Ca₈Rh₂Au₃ (Cmmm) was studied in r2SCAN meta-GGA, where its Ca–Rh nearest-neighbor distance equals 2.97 Å and its Ca–Au nearest-neighbor distance equals 3.09 Å.
Ba₂SnTe₂S₂ (P2₁/m) was studied in r2SCAN+rVV10, where its Bader partial charge averaged over Ba sites equals 1.48 e, its Bader partial charge averaged over Sn sites equals 1.10 e, its Bader partial charge averaged over Te sites equals -0.87 e and its Bader partial charge averaged over S sites equals -1.16 e.